RPBE predicts that triclinic TiZrHf$_{2}$O$_{8}$ in P1 has a ΔE$_{mix}$ vs. Pc HfZrO$_{4}$ and Pc HfTiO$_{4}$ of 9.867 meV atom⁻¹.